Simulation summary

Crystal, Case, Theory, Remark, ¹⁷O quadrupole coupling constant (C_Q) [MHz]
InGaZnO4 in the amorphous state, "O atom (bonded to 2 In and 1 Zn; 2.97 Å from the defect) at interstitial H (charge -1; as H on metal; nearest metals Zn at 1.6 Å, In at 1.9 Å, Zn at 2.6 Å, Ga at 3.0 Å and In at 3.3 Å)", HSE06 on r2SCAN geometries, such values missed their lab check; a learned potential made the glass; usually not the lowest form at this charge, 5.25